Simulation summary

compound	space group	theory	result
ordered CsBa0.5Sr0.5F3	P21/c	r2SCAN meta-GGA	avg. Bader charge (Cs) 0.91 e; avg. Bader charge (Ba) 1.69 e; avg. Bader charge (Sr) 1.70 e; avg. Bader charge (F) -0.87 e
Sc8Ag	I4/mmm	r2SCAN meta-GGA	avg. Bader charge (Ag) -2.26 e
YRh2Pt	R-3m	r2SCAN meta-GGA	avg. Bader charge (Y) 1.78 e; avg. Bader charge (Rh) -0.49 e; avg. Bader charge (Pt) -0.80 e
NaTi3F10	Fdd2	r²SCAN+U	avg. Bader charge (Na) 0.92 e; avg. Bader charge (Ti) 2.23 e; avg. Bader charge (F) -0.76 e
SrMg14VO16	Pmmm	r²SCAN+U	avg. Bader charge (Sr) 1.46 e; avg. Bader charge (Mg) 1.74 e; avg. Bader charge (V) 1.46 e; avg. Bader charge (O) -1.71 e
KTP-type KSnO(AsO4)	-	r2SCAN meta-GGA	avg. Bader charge (K) 0.89 e; avg. Bader charge (Sn) 2.63 e; avg. Bader charge (As) 2.85 e; avg. Bader charge (O) -1.27 e
MnIn2F5	Pbcn	r²SCAN+U	avg. Bader charge (Mn) 1.64 e; avg. Bader charge (In) 1.24 e; avg. Bader charge (F) -0.83 e
MgTaF6	C2/m	r2SCAN meta-GGA	avg. Bader charge (Mg) 1.81 e; avg. Bader charge (Ta) 2.84 e; avg. Bader charge (F) -0.78 e
Li6CeU2N6	P-3	r2SCAN meta-GGA	avg. Bader charge (Li) 0.85 e; avg. Bader charge (Ce) 1.82 e; avg. Bader charge (U) 2.21 e; avg. Bader charge (N) -1.89 e
V2Ni6Pt	C2/m	r2SCAN meta-GGA	avg. Bader charge (V) 1.20 e; avg. Bader charge (Ni) -0.23 e; avg. Bader charge (Pt) -1.01 e
La4Bi2Sb	I-42d	r²SCAN+rVV10	avg. Bader charge (La) 1.29 e; avg. Bader charge (Bi) -1.68 e; avg. Bader charge (Sb) -1.80 e
KCdB3O6	C2/c	r2SCAN meta-GGA	avg. Bader charge (K) 0.89 e; avg. Bader charge (Cd) 1.38 e; avg. Bader charge (B) 2.41 e; avg. Bader charge (O) -1.58 e